Computed values

| compound | space group | case | functional | remark | result |
|---|---|---|---|---|---|
| Mg3CdTe4 | P-43m | interstitial Pd, an ordered alloy, with the pure elements as reservoirs | rev-vdW-DF2 with HSE06 band edges | a lower state may be missing; not checked against measurements | formation energy with Fermi level in mid gap 0.65 eV; most stable charge with Fermi level in mid gap 0.00 e |
| wurtzite ZnO | P6_3mc | ruthenium-on-zinc substitution (Ru_Zn), each chemical potential set to the energy per atom of the pure element | DFT-HSE06 | a hybrid suits this metal reservoir poorly; not checked against measurements | formation energy with Fermi level in mid gap 2.63 eV; most stable charge with Fermi level in mid gap 2 e; formation energy with Fermi level at valence band top (charge +3) -0.06 eV; formation energy with Fermi level at valence band top (charge +2) 0.09 eV; formation energy with Fermi level at valence band top (charge +1) 1.90 eV |
| cubic ordered Ga0.75Al0.25P | P-43m | indium-on-aluminum substitution (In_Al), atomically ordered alloy, each species in equilibrium with its pure elemental phase | r2SCAN with HSE06 band edges | not checked against measurements | formation energy with Fermi level in mid gap 0.93 eV; most stable charge with Fermi level in mid gap 0.00 e |
| orthorhombic Si2CN4 | Aea2 | lanthanum-on-silicon substitution (La_Si), each chemical potential set to the energy per atom of the pure element | DFT-HSE06 | a hybrid suits this metal reservoir poorly; not checked against measurements | formation energy with Fermi level in mid gap 0.46 eV; most stable charge with Fermi level in mid gap -1 e; formation energy with Fermi level at valence band top (charge +3) 1.18 eV; formation energy with Fermi level at valence band top (charge +1) 1.86 eV; formation energy with Fermi level at valence band top (charge 0) 2.22 eV; formation energy with Fermi level at valence band top (charge -1) 3.35 eV |